Calculated properties

Within DFT (r2SCAN), tetragonal As₄GeHg₂Sn (I-4, No. 82) (in the Cd₂SnGeAs₄ lattice) is found to have a mean NN distance of 2.523 Å and an avg. NN distance at the Hg site (4 neighbors) of 2.650 Å. Within hybrid DFT (HSE06), tetragonal CuIn₂Sc₃ (P4/mmm, No. 123) is found to have a calculated band gap of 0.00 eV. trigonal BaHfO₈P₂ (P-3m1, No. 164) (+0.75% isotropic strain within the (0001) plane) was studied in DFT (PBEsol), where its lowest Γ-point phonon frequency excluding acoustic modes (imaginary reported as negative) equals 30.66 1/cm, its relative permittivity εr (electronic contribution, averaged over directions) equals 3.079, its polarization-averaged long-wavelength refractive index equals 1.755 and its extraordinary minus ordinary refractive index equals -0.013. Within PET-OMat-S (machine-learned potential), PtNiCu2 (I-4m2) is found to have a shear modulus (VRH average) of 62.20 GPa, an aggregate Young's modulus Y (VRH) of 167.4 GPa, an energy relative to the P4/mmm phase of -3.88 meV/atom, a νH of 0.346, a polycrystalline P-wave velocity of 4.582 km/s and a polycrystalline shear wave velocity of 2.225 km/s. Within WC, NbPt3 (Pm-3m) (on the lattice of NbCo3) is found to have a calculated band gap of 0.00 eV. cubic AgTa₃ (Pm-3n, No. 223) was studied in DFT (r2SCAN) (remark: without LO-TO splitting), where its highest optical phonon frequency at Γ equals 224 1/cm. orthorhombic FeIrPt₂ (Pmmm, No. 47) was studied in DFT (PBEsol) (remark: not the ground state), where its K0 equals 271 GPa. orthorhombic Ba₂CdS₄Sr (Cmmm, No. 65) was studied in DFT (r2SCAN), where its calculated minimum direct band gap equals 1.762 eV. Within HSE06+BSE, monoclinic BaO₃Te (P2₁/m, No. 11) is found to have a lowest direct exciton binding energy of 0.857 eV, an EX (lowest bright state) of 3.063 eV and a refractive index n at 589 nm with electron-hole interaction of 2.096. Within revTPSS, NaGaGeO4 (I-4) is found to have a directional harmonic mean hole mass ⟨1/mh*⟩⁻¹ of 2.647 m_e. Within rVV10, HfZr2S3Te3 (Cm) is found to have a mean density of states in a window of roughly ±0.2 eV centred on EF of 0.188 states/eV per atom. trigonal Be₂CdSe₆Zn₃ (P3m1, No. 156) was studied in DFT (PBEsol), where its lowest Γ-point phonon frequency excluding acoustic modes (imaginary reported as negative) equals 30.61 1/cm, its relative permittivity εr (electronic contribution, averaged over directions) equals 6.916 and its polarization-averaged long-wavelength refractive index equals 2.630. Within DFT (r2SCAN), trigonal HfN₂Zn (P3m1, No. 156) is found to have a cell volume per atom of 12.0 Å³ per atom. Within DFT (PBEsol), cubic FeIn (Pm-3m, No. 221) is found to have an enthalpy of formation of 0.29 eV per atom. AlBNAs (R3m) was studied in hybrid DFT (HSE06), where its calculated minimum direct band gap equals 1.506 eV. Within rev-vdW-DF2, orthorhombic AgGaSTe (I2₁2₁2₁, No. 24) is found to have an enthalpy of formation of -0.38 eV per atom. Within PET-OMat-S (machine-learned potential), SrSe3 (P-421m) is found to have a K0 of 33 GPa. Within hybrid DFT (HSE06), orthorhombic GeNb₂Ni₂Si (Imma, No. 74) (remark: doubtful: the k-mesh, or the interpolation on it, may be too coarse) is found to have a mean density of states in a window of roughly ±0.4 eV centred on EF of 0.548 states/eV per atom. rhombohedral AsAuSn (R3m, No. 160) was studied in DFT (r2SCAN), where its enthalpy of formation equals -0.02 eV per atom. orthorhombic CSi₇ (Pmm2, No. 25) was studied in hybrid DFT (HSE06), where its calculated band gap equals 0.21 eV. Within DFT-LDA, Ti3Ru (Pm-3n) is found to have a lowest Γ-point phonon frequency excluding acoustic modes (imaginary reported as negative) of 88.48 1/cm. Within SCAN+rVV10, monoclinic AlGaSe₄Y₆ (C2/m, No. 12) (+1.5% isotropic strain within the (001) plane) is found to have a mean density of states in a window of roughly ±0.4 eV centred on EF of 0.243 states/eV per atom, an E_strained − E_unstrained of 3.471 meV/atom and an average in-plane stress (σxx + σyy)/2 (tensile > 0) of 1.615 GPa. cubic CdPd₄Sc (F-43m, No. 216) was studied in DFT (r2SCAN), where its crystallographic density Dx equals 9.487 g cm⁻³, its mean NN distance equals 2.770 Å, its a equals 7.418 Å and its avg. NN distance at the Pd site (6 neighbors) equals 2.623 Å. tetragonal ordered Cs₀.₅Rb₀.₅Br (P4/mmm, No. 123) was studied in hybrid DFT (HSE06), where its calculated minimum direct band gap equals 5.506 eV. Within rev-vdW-DF2, orthorhombic AlInPSb (P222₁, No. 17) is found to have an enthalpy of formation of -0.20 eV per atom. Sc6As2PSe3 (C2/m) was studied in PET-MAD-S 1.6 (machine-learned potential), where its polycrystalline shear wave velocity equals 3.374 km/s and its θD^el equals 409.5 K. Within DFT (r2SCAN), cubic Co₂HfIn (Fm-3m, No. 225) is found to have a net magnetic moment μ of 0.29 μB/atom. Within DFT (r2SCAN), trigonal N₃TaVZr (P3, No. 143) (in the TaNbVN₃ lattice) is found to have a mean density of states in a window of roughly ±0.4 eV centred on EF of 0.316 states/eV per atom. Within SevenNet-l3i5+D3(BJ) (machine-learned potential), orthorhombic Cl₄SSc₄Se₃ (Fmm2, No. 42) (remark: without LO-TO splitting) is found to have a highest optical phonon frequency at Γ of 312 1/cm. Within DFT-LDA, monoclinic Sn₃Te₈Zr (P2/m, No. 10) is found to have a mean density of states in a window of roughly ±0.4 eV centred on EF of 0.681 states/eV per atom. Within DFT (r2SCAN), monoclinic Ag₂BrF₄Na₃ (Cm, No. 8) is found to have an ω_max(Γ) of the simulation cell of 320.0 1/cm. hexagonal AuInN₂Zr₄ (P-6m2, No. 187) was studied in MACE-MPA-0 (machine-learned potential), where its enthalpy of formation equals -1.09 eV per atom.